Computed values

Within the study of adsorption in HSE06+D4 (starting from r2SCAN's structures), the (010) Zr2Rh5Si3 surface (space group Cmc2_1, orthorhombic) is found to have a HSE06-D4 adsorption energy of CO of -2.16 eV.

Within the study of adsorption in HSE06+D4 (starting from r2SCAN+rVV10's structures), the (01-12) NiCN2 surface (space group R-3m, rhombohedral) is found to have a HSE06-D4 adsorption energy of CO of -0.46 eV.

the (001) Cu(SCN)2 surface (space group P-1, triclinic) was studied in the study of adsorption in HSE06+D4 (starting from r2SCAN+rVV10's structures), where its HSE06-D4 adsorption energy of CO equals -0.13 eV.

Within the study of adsorption in HSE06+D4 (starting from r2SCAN's structures), the (100) surface of NaGdO2 (space group I41/amd) is found to have a HSE06-D4 adsorption energy of CO of -0.76 eV.

Within the study of adsorption in HSE06+D4 (starting from r2SCAN's structures), the (010) surface of Ag2CdGeSeS3 (space group Cm) is found to have a HSE06-D4 adsorption energy of CO of -0.44 eV.

the (100) Zn3BeTe4 surface (space group P-43m, cubic) was studied in the study of adsorption in HSE06+D4 (starting from r2SCAN+rVV10's structures), where its HSE06-D4 adsorption energy of CO equals -0.28 eV.

Within the study of adsorption in HSE06+D4 (starting from r2SCAN's structures), the (011) marinite Li2Fe(SO4)2 surface is found to have a HSE06-D4 adsorption energy of CO of -0.22 eV.

Within the study of adsorption in HSE06+D4 (starting from r2SCAN+rVV10's structures), the (010) InGaS3 surface (space group Cmc2_1, orthorhombic) is found to have a HSE06-D4 adsorption energy of CO of -0.13 eV.

Within the study of adsorption in HSE06+D4 (starting from r2SCAN's structures), the (11-21) DyRhBi surface (space group P-62m, hexagonal) (remark: on one of two sides that nearly tie) is found to have a HSE06-D4 adsorption energy of CO of -2.05 eV and a HSE06-D4 adsorption energy of H relative to that of CO of 1.33 eV.

Within the study of adsorption in HSE06+D4 (starting from r2SCAN+rVV10's structures), the (001) AgCd2AlTe4 surface (space group I-42m, tetragonal) (slab: large) is found to have a HSE06-D4 adsorption energy of CO of -0.21 eV.

the (010) Mn2As3O6Cl surface (space group P2/c, monoclinic) was studied in the study of adsorption in HSE06+D4 (starting from r2SCAN's structures), where its HSE06-D4 adsorption energy of CO equals -0.11 eV.

The (100) surface of Ni2Ge3O8 (space group C2/m) was studied in the study of adsorption in HSE06+D4 (starting from r2SCAN's structures), where its HSE06-D4 adsorption energy of CO equals -0.62 eV.